Simulation summary

PET-OMat-S (machine-learned potential) gives ordered Ta2.5Nb1.5Au (Amm2) an energy of formation of -0.06 eV/atom.

LAK gives ordered PbGe0.5Si0.5 (I212121) (remark: doubtful: it includes the strain energy of another functional's geometry) an energy of formation of 0.30 eV/atom.